Calculated properties

We ran optB88-vdW//r2SCAN+rVV10 on the reaction Ge-H* + MoO2Cl2 → Ge-(MoO2Cl2·H)* on H/Ge(100)-(2×1) at one H per dimer atom (1.28 nm² of surface per supercell) (remark: not checked against measurements) and found that its reaction energy (from the separated reactants to the adsorbed products) is -0.28 eV.
When the reaction [C8H17O3P]H* + MoCl5 → [C8H17O3P]MoCl4* + HCl at a full inhibitor layer of octylphosphonic acid (bound by OctPO3H2 + OH* → PC8H18O3* + H2O; 4.1 per nm²) on a-SiO<sub>2</sub> with a surface OH coverage of 4.1 per nm² (1.45 nm² of surface per supercell) is calculated with rev-vdW-DF2//r2SCAN+rVV10 (remark: not checked against measurements; one patch of a glass that a learned potential made; the slab has a lower form), the reaction energy (from the separated reactants to the adsorbed products) is 1.16 eV and the reaction energy (from the separated reactants to the separated products) is 0.14 eV.
When the reaction [C6H5N]H* + NiCp2 → [C6H5N]Ni(C5H5)* + CpH (NiCp2 = bis(cyclopentadienyl)nickel) at a full inhibitor layer of aniline (bound by aniline → C6H6N* + ½ H2; 1.9 per nm²), less one molecule per cell, on pristine Ru(0001) (1.57 nm² of surface per supercell) is calculated with optB88-vdW//r2SCAN+rVV10 (remark: not checked against measurements), the reaction energy (from the separated reactants to the separated products) is -1.33 eV.
When the reaction Mo(cht)(CO)2* + H2 → Mo(cht)(CO)(H2)* + CO (with further changes of bonds) on amorphous HfO2 with 6.7 OH per nm², carrying the product of Mo(cht)(CO)3 → Mo(cht)(CO)2* + CO (1.19 nm² cell) is calculated with rev-vdW-DF2//r2SCAN+rVV10 (remark: not checked against measurements; one patch of a glass that a learned potential made; other bonds change too; the precursor's own reaction is doubtful; the reference surface relaxed to a lower form; the surface rearranged as it relaxed), the reaction energy (from the separated reactants to the separated products) is 1.45 eV and the desorption energy of the gaseous product is -0.04 eV.
When the reaction Ru(EtCp)* + H2 → RuH(EtCp)* + H* (with that H on an atom that held the fragment) on hydroxylated monoclinic ZrO2(-111), with 4.5 bridging OH per nm², carrying the product of O-H* + Ru(EtCp)(dmpd) → O-Ru(EtCp)* + Hdmpd (1.33 nm² cell) is calculated with ωB97M-V//r2SCAN+rVV10 (remark: not checked against measurements; the reference surface relaxed to a lower form; the surface rearranged as it relaxed), the reaction energy (from the separated reactants to the adsorbed products) is -1.02 eV.
When the reaction Ge-H* + RuO4 → Ge-(RuO4·H)* on Si0.5Ge0.5(100)-(2×1), with one H on each dimer atom (1.22 nm² cell) is calculated with HSE06-D3(BJ)//r2SCAN+rVV10 (remark: not checked against measurements; one random arrangement of the alloy), the reaction energy (from the separated reactants to the adsorbed products, with the surface annealed) is -3.25 eV.
When the reaction Ru(EtCp)2 → C14H17Ru* + H* (by C-H scission; Ru(EtCp)2 = bis(ethylcyclopentadienyl)ruthenium) at a full inhibitor layer of p-toluidine (bound by toluidine → C7H8N* + ½ H2; 4.0 per nm²), less one molecule per cell, on pristine Cu(111) (1.48 nm² of surface per supercell) is calculated with rev-vdW-DF2//r2SCAN+rVV10 (remark: not checked against measurements; the inhibitors move aside, over an unknown barrier), the reaction energy (from the separated reactants to the adsorbed products) is -0.04 eV.
We ran HSE06-D3(BJ)//r2SCAN+rVV10 on the reaction O-H* + Hf(MeCp)2Me2 → O-Hf(MeCp)2Me* + CH4 (Hf(MeCp)2Me2 = dimethylbis(methylcyclopentadienyl)hafnium) on amorphous MoO<sub>3</sub> with 4.1 OH/nm² (model of the native oxide on Mo) (1.46 nm² of surface per supercell) (remark: not checked against measurements; one patch of a glass that a learned potential made) and found that its reaction energy (from the separated reactants to the separated products) is -2.68 eV.
We ran optB88-vdW//r2SCAN+rVV10 on the reaction Mo(PhEt)2 → Mo(PhEt)* + PhEt (Mo(PhEt)2 = bis(ethylbenzene)molybdenum) on OH-terminated 4H-SiC(0001) (one OH per surface Si atom) (0.98 nm² of surface per supercell) (remark: not checked against measurements; on the hexagonally stacked one of this polytype's two terraces) and found that its reaction energy (from the separated reactants to the separated products) is 1.02 eV.
When the reaction O-H* + Ru(EtCp)2 → O-Ru(EtCp)* + EtCpH (Ru(EtCp)2 = bis(ethylcyclopentadienyl)ruthenium) at a full inhibitor layer of 3-hexyne (bound by hexyne + H* → C6H11*; 3.1 per nm²), less one molecule per cell, on TiN(111), with a full layer of O in the places of the next N, and H on one O in three (1.62 nm² cell) is calculated with r2SCAN+rVV10 (remark: not checked against measurements), the reaction energy (from the separated reactants to the adsorbed products) is 1.49 eV and the reaction energy (from the separated reactants to the separated products) is 1.51 eV.
We ran r2SCAN+rVV10 on the reaction [C4H9S]* + MoO2Cl2 → Cl* + [C4H9S]MoO2Cl at a full inhibitor layer of butanethiol (bound by BuSH → C4H9S* + ½ H2; 7.0 per nm²), less one molecule per cell, on pristine Rh(111) (0.99 nm² of surface per supercell) (remark: not checked against measurements; r2SCAN+rVV10's magnetism here may be an artefact; the reference layer relaxed to a lower form) and found that its reaction energy (from the separated reactants to the adsorbed products) is 0.79 eV.
When the reaction Ru(EtCp)2 → C14H17Ru* + H* (by C-H scission; Ru(EtCp)2 = bis(ethylcyclopentadienyl)ruthenium) at a full inhibitor layer of butylphosphonic acid (bound by BuPO3H2 + OH* → PC4H10O3* + H2O; 3.8 per nm²), less one molecule per cell, on disordered RuO2 layer on Ru(0001), with 3.8 OH per nm² (a model of ruthenium's native oxide) (1.57 nm² cell) is calculated with optB88-vdW//r2SCAN+rVV10 (remark: not checked against measurements; its electronic state is in doubt; one patch of a glass that a learned potential made; the reference layer relaxed to a lower form), the reaction energy (from the separated reactants to the adsorbed products) is 0.71 eV.
When the reaction N-H* + HfCl4 → N-HfCl3* + HCl on Si(100)-(2×1) with one Si–NH<sub>2</sub> and one Si–H per dimer and all Si–NH<sub>2</sub> sites along the same edge of the row (1.18 nm² of surface per supercell) is calculated with rev-vdW-DF2//r2SCAN+rVV10 (remark: not checked against measurements; the adsorbed by-product has given its proton to another atom), the reaction energy (from the separated reactants to the adsorbed products) is -0.65 eV and the desorption energy of the gaseous product is 1.12 eV.
We ran HSE06-D3(BJ)//r2SCAN+rVV10 on the reaction Ru(cymene)(chd) → Ru(cymene)* + chd (Ru(cymene)(chd) = (1,3-cyclohexadiene)(p-cymene)ruthenium) on a-Ta<sub>2</sub>O<sub>5</sub> with a surface OH coverage of 4.7 per nm² (1.27 nm² of surface per supercell) (remark: not checked against measurements; its electronic state is in doubt; one patch of a glass that a learned potential made; the slab has a lower form) and found that its reaction energy (from the separated reactants to the adsorbed products) is 0.76 eV, its reaction energy (from the separated reactants to the separated products) is 1.63 eV and its desorption energy of the gaseous product is 0.86 eV.
We ran r2SCAN+rVV10 on the reaction MoO2Br* + H2 → MoHO2* + HBr on NH<sub>2</sub>/NH<sub>3</sub>-terminated AlN(0001) (75%/25% of top-layer Al sites) after N-H* + MoO<sub>2</sub>Br<sub>2</sub> → N-MoO<sub>2</sub>Br* + HBr (1.00 nm² of surface per supercell) (remark: not checked against measurements; the adsorbed by-product has given its proton to another atom; the polar slab has an unscreened field; the precursor's own reaction is doubtful) and found that its reaction energy (from the separated reactants to the adsorbed products) is 1.05 eV and its desorption energy of the gaseous product is 0.48 eV.
When the reaction SiMe3(NMe2) → C5H14NSi* + H* (by C-H scission, on the surface's metal atoms; SiMe3(NMe2) = (dimethylamino)trimethylsilane) on bare c-TaN(100) (distorted) (1.54 nm² of surface per supercell) is calculated with optB88-vdW//r2SCAN+rVV10 (remark: not checked against measurements; a structure isn't fully relaxed; its electronic state is in doubt; the ideal slab's distortion is peculiar to this cell), the reaction energy (from the separated reactants to the adsorbed products) is -2.39 eV.
When the reaction C2H5S* → C2H4 + SH* at a full inhibitor layer of diethyl disulfide (bound by Et2S2 → 2 C2H5S*; 2.7 per nm²) on bare W(110) (1.48 nm² cell) is calculated with RPBE//r2SCAN+rVV10 (remark: r2SCAN+rVV10 missed its lab check on layers' densities and losses; the product isn't quite the equation's), the reaction energy (to the adsorbed products) is 1.65 eV and the reaction energy (to the separated products) is 0.23 eV.
When the reaction Ru(EtCp)2 → C14H17Ru* + H* (by C-H scission; Ru(EtCp)2 = bis(ethylcyclopentadienyl)ruthenium) on bare (100) face of TiC (1.21 nm² of surface per supercell) is calculated with r2SCAN+rVV10 (remark: not checked against measurements), the reaction energy (from the separated reactants to the adsorbed products) is -0.23 eV.
We ran rev-vdW-DF2//r2SCAN+rVV10 on the reaction Ta(NtBu)(NMe2)3 → Ta(NtBu)(NMe2)2* + NMe2* (Ta(NtBu)(NMe2)3 = (tert-butylimido)tris(dimethylamido)tantalum) at a full inhibitor layer of (dimethylamino)trimethylsilane (bound by SiMe3(NMe2) → SiC5H14N* + ½ H2; 2.0 per nm²) on pristine Mo(110) (1.54 nm² of surface per supercell) (remark: not checked against measurements; the inhibitors move aside, over an unknown barrier) and found that its reaction energy (from the separated reactants to the adsorbed products) is 1.36 eV.
When the reaction Ru(tmm)(CO)3 → Ru(tmm)(CO)2* + CO* (Ru(tmm)(CO)3 = tricarbonyl(trimethylenemethane)ruthenium) on bare NiAl(110) (0.92 nm² cell) is calculated with rev-vdW-DF2//r2SCAN+rVV10 (remark: not checked against measurements), the reaction energy (from the separated reactants to the adsorbed products, with the surface annealed) is -1.67 eV.
We ran optB88-vdW//r2SCAN+rVV10 on the reaction O-H* + Ru(tmm)(CO)3 → O-Ru(CO)3(tmm·H)* (Ru(tmm)(CO)3 = tricarbonyl(trimethylenemethane)ruthenium) at a full inhibitor layer of aniline (bound by aniline + OH* → C6H6N* + H2O; 3.6 per nm²), less one molecule per cell, on wurtzite CoO(0001) with 5.7 bridging OH per nm² (a model of cobalt's native oxide) (1.40 nm² cell) (remark: not checked against measurements; other bonds change too; this method nearly closes the oxide's gap) and found that its reaction energy (from the separated reactants to the adsorbed products) is -0.25 eV.
We ran r2SCAN+rVV10 on the reaction Ru(tmm)(CO)3 → Ru(tmm)(CO)2* + CO* (with further changes of bonds; Ru(tmm)(CO)3 = tricarbonyl(trimethylenemethane)ruthenium) on CoSi<sub>2</sub>(111) (bare, Si-Co-Si termination) (1.10 nm² of surface per supercell) (remark: not checked against measurements; other bonds change too) and found that its reaction energy (from the separated reactants to the adsorbed products) is -3.14 eV.